[HSE] a Si vacancy with added 2 H near the interface of HfO2 on Si(001), 3.1 Å into the Si from interface 1, the upper (001) face of Si against HfO2 (remark: one site in one model; includes a wider rearrangement of the stack; its rebonding leaves an atom further out short of a bond; the passivant doesn't stay bonded at the defect; its depth differs with its charge; not checked against measurements): binding energy (positive if bound) relative to 2 separate atoms of interstitial H 7.9 Å into the Si (Fermi level at the VBM of Si) = 2.56 eV